Calculated properties

| crystal | symmetry | system | theory | remark | result |
|---|---|---|---|---|---|
| GaAs | #216 | Fe substituting for Ga at the As core of the full 60° dislocation, Burgers vector 1/2⟨110⟩, line along ⟨110⟩, glide plane (111), core structure: glide set, with a 5/7 ring and a single period, one defect per 16.0 Å of line | HSE06 on r²SCAN geometries | the same calculation in r2SCAN missed its lab check in Si | defect–dislocation binding energy for q = 0, positive for attraction 0.37 eV |
| Si | #227 | As_Si at the vacancy-type Frank partial, Burgers vector 1/3⟨111⟩, line along ⟨110⟩, fault plane (111), core structure: 5/7 ring, with every atom fourfold, one defect per 15.4 Å of line | HSE06 on r²SCAN geometries | the same calculation in r2SCAN missed its lab check | defect–dislocation binding energy at EF = EV + 0.17 eV, positive for attraction 0.36 eV; defect–dislocation binding energy at EF = EV + 0.92 eV, positive for attraction 0.36 eV |
| SiC | P63mc | Al on Si's site at the Si core of the Frank partial of vacancy type, 4H polytype, Burgers vector 1/4[0001], line along ⟨11-20⟩, fault plane (0001), lowest core structure found, one defect per 12.3 Å of line | DFT (r2SCAN) | this method missed its lab check in Si; the clean core has a lower form, which was corrected for | defect–dislocation interaction energy at EF = Eg/2 above the VBM, attraction counted as positive, charge 0 at the core and -1 in bulk 0.65 eV; defect–dislocation binding energy for q = -1, positive for attraction 0.66 eV |
| C | #227 | interstitial H in the core of the full 60° dislocation, Burgers vector 1/2⟨110⟩, line along ⟨110⟩, glide plane (111), core structure: glide set, with a 5/7 ring and its core atoms paired along the line, one defect per 10.1 Å of line | HSE06 on r²SCAN geometries | the same calculation in r2SCAN missed its lab check in Si | defect–dislocation binding energy at EF = EV + 0.05 eV, positive for attraction 3.18 eV; defect–dislocation binding energy at EF = EV + 4.3 eV, positive for attraction 5.09 eV |
| AlSb | #216 | gallium on the aluminum sublattice at the Al-core 90° Shockley partial dislocation, Burgers vector 1/6⟨112⟩, line along ⟨110⟩, glide plane (111), core structure: glide set, with the double-period reconstruction, one defect per 17.5 Å of line | HSE06 on r²SCAN geometries | the same calculation in r2SCAN missed its lab check in Si | defect–dislocation binding energy at EF = EV + 0.37 eV, positive for attraction 0.20 eV; defect–dislocation binding energy at EF = EV + 1.15 eV, positive for attraction 0.19 eV |
| AlAs | #216 | Fe substituting for Al at the As core of a 30° Shockley partial, Burgers vector 1/6⟨112⟩, line along ⟨110⟩, glide plane (111), core structure: glide set, with its core atoms paired along the line, one defect per 16.1 Å of line | HSE06 on r²SCAN geometries | the same calculation in r2SCAN missed its lab check in Si; includes the potential of a charged line, which depends on the cell | defect–dislocation binding energy at EF = EV + 0.68 eV, positive for attraction 0.44 eV; defect–dislocation binding energy at EF = EV + 1.34 eV, positive for attraction 0.58 eV |
| InP | F-43m | Fe on In's site at the In core of the 30° Shockley partial, Burgers vector 1/6⟨112⟩, line along ⟨110⟩, glide plane (111), core structure: glide set, with its core atoms paired along the line, one defect per 16.7 Å of line | HSE06 on r²SCAN geometries | the same calculation in r2SCAN missed its lab check in Si; includes the potential of a charged line, which depends on the cell | binding energy of the defect to the dislocation, positive for attraction, Fermi level 65% of the way from VBM to CBM, charge state +1 at the core vs -1 in the bulk 0.70 eV; defect–dislocation binding energy for q = -1, positive for attraction -0.08 eV |
| GaP | #216 | O substituting for P at the Ga core of a 30° Shockley partial, Burgers vector 1/6⟨112⟩, line along ⟨110⟩, glide plane (111), core structure: glide set, with its core atoms paired along the line, one defect per 15.4 Å of line | DFT (r2SCAN) | this method missed its lab check in Si; includes the potential of a charged line, which depends on the cell | defect–dislocation binding energy at EF = EV + 0.42 eV, positive for attraction 0.86 eV; defect–dislocation binding energy at EF = EV + 1.47 eV, positive for attraction 0.79 eV |